DD-PBE0 on HSE06 geometries gives a bromine-on-oxygen substitution in monoclinic hafnium oxide (P21/c, No. 14) (defect charge +2, S = 1/2, O position (3 × Hf, d_avg = 2.08 Å), ~C1 point symmetry) (remark: this charge is never the stable one) a total spin population on the Br atoms of 0.29 electrons, a total spin population on the Hf atoms of -0.01 electrons and a total spin population on the O atoms of 0.71 electrons.